Q: What does DFT-r2SCAN give for PtZn8 (I4/mmm)?
A: The resistivity–mean free path product along the worst axis is 11.6 ×10⁻¹⁶ Ω m².

Task: estimate the DFT-r2SCAN result for TiMnSi (titanium manganese silicide) (P-62m, No. 189).
Answer: reflectance trough wavelength 520 nm and dip reflectance 44 %

Task: estimate the DFT-r2SCAN result for KAgPd2F8 (P2/m).
Answer: mean Bader effective charge QB of K 0.90 e, mean Bader effective charge QB of Ag 0.94 e, mean Bader effective charge QB of Pd 1.58 e and mean Bader effective charge QB of F -0.63 e

Q: What does DFT-r2SCAN give for CGe2Y6 (P2_1/c, No. 14)?
A: The cell volume per atom is 25.4 A^3/atom.

Q: What does r2SCAN+U give for gaspéite (CNiO3)?
A: The shortest C–O bond length is 1.28 Å and the shortest Ni–O bond length is 2.08 Å.

Q: What does DFT-r2SCAN give for La3Ru2In3 intermetallic (C2/m, No. 12)?
A: The interband part of Im ε(ω) at a photon energy of 0.5 eV is 66, the interband part of Im ε(ω) at a photon energy of 0.75 eV is 49, the interband part of Im ε(ω) at a photon energy of 1 eV is 33, the interband part of Im ε(ω) at a photon energy of 1.25 eV is 27, the interband part of Im ε(ω) at a photon energy of 1.5 eV is 22 and the interband part of Im ε(ω) at a photon energy of 2 eV is 20.

Task: estimate the DFT-r2SCAN result for ScVO4 (C2/m).
Answer: electron effective mass me* along the b direction 0.93 mₑ, electron effective mass me* at 10° to [101] 2.9 mₑ and electron effective mass me* at 23° to [10−1] 8.1 mₑ

Task: estimate the DFT-r2SCAN result for the 99Ru Mössbauer parameters of RuPd4Pt15 intermetallic (P4/mmm, No. 123).
Answer: ruthenium isomer shift referenced to metallic ruthenium -0.39 mm/s, Ru quadrupole coupling constant 0.10 mm/s, zz component of the Ru electric-field-gradient tensor in its principal axis system 1.30 ×10²¹ V/m² and quadrupole asymmetry parameter for ruthenium 0.00

Q: What does DFT-r2SCAN give for ZrNiPdAl (P-3m1)?
A: The shortest Ni–Al bond length is 2.50 Å, the shortest Pd–Al bond length is 2.53 Å and the shortest Zr–Ni bond length is 2.60 Å.

Q: What does r2SCAN+U give for Tl2Cu3CrF12 (thallium copper chromium fluoride) (C2/m, No. 12)?
A: The cell volume per atom is 14.6 A^3/atom.

Q: What does DFT-r2SCAN give for Li3Mg2OsO6 (lithium magnesium osmium oxide) (C2/m, No. 12)?
A: The asymptotic Curie temperature is -110 K.

Task: estimate the DFT-r2SCAN result for Y2CoIr2 (Immm).
Answer: G-modulus 42.1 GPa, Young's modulus 115 GPa, Poisson ratio 0.36, mass per unit volume 10.6 g/cc, hydrostatic bulk modulus 136 GPa and universal anisotropy index A^U 0.83

Task: estimate the DFT-r2SCAN result for Ag4ZnGa3 intermetallic (Immm, No. 71).
Answer: real part ε1 of the complex permittivity for 633 nm light -28 and optical dielectric constant (imaginary part, 633 nm) 21

Q: What does r2SCAN+rVV10 give for NaAg2TcBr8 (sodium silver technetium bromide) (P2/m, No. 10)?
A: The Ag 4d orbital occupancy per atom is 9.8, the normalized first moment of the occupied Ag 4d projected density of states about EF is -2.93 eV, the Tc 4d orbital occupancy per atom is 5.3, the normalized first moment of the occupied Tc 4d projected density of states about EF is -3.35 eV, the Br 4p orbital occupancy per atom is 5.4 and the normalized first moment of the occupied Br 4p projected density of states about EF is -2.53 eV.

Task: estimate the r2SCAN+rVV10 shifted to the HSE06 gap result for C15H15NO3 (P2_1, No. 4).
Answer: refractive index at 589 nm for light polarized nearly perpendicular to the ab plane 1.62, refractive index nb at 589 nm 1.73 and real part of the refractive index at 589 nm with the electric field 5° off the a axis 1.75

Q: What does r2SCAN+U+rVV10 give for CrF10Sb (P2_1/c, No. 14)?
A: The absolute local spin moment on Cr including SOC is 0.83 μ_B and the total spin moment M_spin with spin–orbit coupling (SOC) is 1.00 μB per formula unit.